First-principles data

When a free-standing (110) film of 6 cation layers cut from rutile (P42/mnm) TiO2 (2×1 cell, bare, doped with 1 Ba for Ti and 1 O vacancy per 38 Å² cell, dopants in the outermost cation layer) is calculated with r²SCAN+rVV10 (remark: this method missed its lab check), the E_seg(Ba) from mid-film, negative when favorable is -1.526 eV per Ba.